| compound | symmetry | system | method | remark | result |
|---|---|---|---|---|---|
| CdZnS2 | #26 | sulfur interstitial (S_{i}) | r²SCAN with HSE06 band edges | - | transition level above valence band (+1/0) 0.53 eV; transition level below conduction band (+1/0) 2.08 eV |
| InTe | #166 | indium vacancy (V_{In}), under the most favorable growth conditions for the defect | r²SCAN+rVV10 with HSE06 band edges | further charges may be stable | formation energy with Fermi level in mid gap 0.58 eV |
| hexagonal GeO2 | - | aluminum on the germanium site neighboring aluminum on the germanium site (Al_{Ge}–Al_{Ge}) | HSE06 hybrid DFT | the host may rearrange around Al_Ge–Al_Ge(+1); a lower state of Al_Ge–Al_Ge(+1) may be missing | binding energy (positive if they attract) (Al_Ge(0) + Al_Ge(+1) → Al_Ge–Al_Ge(+1)) 1.60 eV |
| Cu3FeS4(112) | #121 | outermost layer Cu3Fe, subsurface 4 S and, on the other side, outermost layer 4 S, subsurface Cu3Fe | r2SCAN meta-GGA | - | mean surface energy 0.56 J/m²; mean tensile surface stress averaged over directions -0.6 N/m |
| Pt5SnSi(100) | #123 | outermost layer a half layer of Pt2Sn, subsurface Pt3Si | r2SCAN meta-GGA | - | tensile surface stress averaged over directions 1.5 N/m |
| NbP | #109 | neutral niobium vacancy (V_{Nb}), Nb-rich conditions | r2SCAN meta-GGA | - | unrelaxed formation energy 5.02 eV; change of net moment 0.0 μB |
| BiIn2GaS6 | #11 | sulfur vacancy (V_{S}), atomic position 2e: 0.01, 0.25, 0.78 | r²SCAN+rVV10 with HSE06 band edges | further charges may be stable | zero phonon line (electron capture at charge +1) 1.47 eV; relaxation energy (electron capture at charge +1) 0.63 eV; mean phonon energy (electron capture at charge +1) 14 meV; lower bound on the Huang Rhys factor (electron capture at charge +1) 44.4; classical barrier to nonradiative capture (electron capture at charge +1) 0.28 eV; emission peak if radiative (electron capture at charge +1) 0.84 eV |
| quadruple perovskite CaPd3V4O12(110) | - | outermost layer 2 O, subsurface O | r2SCAN meta-GGA | - | work function 5.18 eV |
| wurtzite InAs | P63mc | Mg on In's site, in the growth that favours it most | r²SCAN+rVV10 with HSE06 band edges | - | formation energy with Fermi level at valence band top (charge 0) 0.72 eV; formation energy with Fermi level at valence band top (charge -1) 0.76 eV |
| CrP2(100) | #12 | outermost layer P, subsurface P and Cr | r2SCAN meta-GGA | - | tensile surface stress averaged over directions 1.2 N/m |
| Ti2RhIrAs2 | #6 | selenium on the arsenic site (Se_{As}), 1a position with (x, y, z) = (0.37, 0, 0.12) | r²SCAN with HSE06 band edges | further charges may be stable | transition level above valence band (+1/0) 1.71 eV; transition level below conduction band (+1/0) 0.01 eV |
| h-BN | P63/mmc | interstitial Ta | r²SCAN+rVV10 with HSE06 band edges | - | transition level above valence band (+2/+1) 1.99 eV; transition level below conduction band (+2/+1) 3.53 eV; transition level above valence band (+1/0) 2.98 eV; transition level below conduction band (+1/0) 2.54 eV; transition level above valence band (0/-1) 4.54 eV; transition level below conduction band (0/-1) 0.98 eV |
| PdV2Te6 | #12 | - | r²SCAN+rVV10 | - | layer thickness between outermost nuclei 3.68 Å; layer spacing in the crystal 6.07 Å; shortest contact between layers 3.71 Å |
| Nb3ReSe8 | #8 | - | r²SCAN+rVV10 | - | magnetic moment 0.00 μB/atom |
| AgBi3O2(PO4)2 | #1 | silver vacancy (V_{Ag}) | r²SCAN with HSE06 band edges | further charges may be stable | transition level above valence band (0/-1) 1.16 eV; transition level below conduction band (0/-1) 2.56 eV |
| TbMn6Sn6(0001) | #191 | outermost layer 2 Sn, subsurface Sn | r2SCAN meta-GGA | - | work function 4.55 eV |
| Zr2FePdBi2(001) | #122 | outermost layer Zr2Bi2, subsurface FePd, from the bulk band edges | r2SCAN meta-GGA | - | electron affinity 3.07 eV |
| wurtzite ZnO | #186 | lithium on the zinc site neighboring an oxygen vacancy (Li_{Zn}–V_{O}) | HSE06 hybrid DFT | - | net spin moment (charge +1) 0 μB; net spin moment (charge -1) 0 μB |
| GeAs2Se4(0001) | #166 | outermost layer Se, subsurface As, from the bulk band edges | r²SCAN+rVV10 | - | ionization potential 5.14 eV |
| MgAs4 | P41212 | Si on As's site, site 8b at 0.07 0.68 0.8 | HSE06 hybrid DFT | - | transition level above valence band (+1/0) 0.26 eV; transition level below conduction band (+1/0) 1.21 eV; transition level above valence band (0/-1) 0.33 eV; transition level below conduction band (0/-1) 1.14 eV |
| zinc-blende ZnTe | - | interstitial tin (Sn_{i}) diffusion, q = +2 | HSE06 hybrid DFT | - | migration barrier (in all three dimensions) 1.01 eV |
| AlGaN (Al fraction 0.883) | #186 | random alloy | r2SCAN meta-GGA | - | volume 10.5 Å³/atom |
| gupeiite (Fe3Si) | - | neutral iron vacancy (V_{Fe}), 4a position, fractional coordinates 0, 0, 0, iron-rich environment | r2SCAN meta-GGA | - | formation energy 0.57 eV |
| C6H5K2NaO7 | #2 | sulfur on the oxygen site (S_{O}), Wyckoff 2i, x = 0.41, y = 0.09, z = 0.2, at equilibrium with the decomposition phases | r²SCAN+rVV10 with HSE06 band edges | further charges may be stable | formation energy with Fermi level in mid gap 1.08 eV |